Task: estimate the GGA-PBE result for CsLaTe2 (cesium lanthanum telluride) (P63/mmc).
Answer: volumetric mass density 4.97 g/cm^3 and cohesive energy (E_coh) 3.95 eV atom⁻¹

Task: estimate the r²SCAN result for Na2Be2O3 (I213).
Answer: atomic volume 12.1 Å³/atom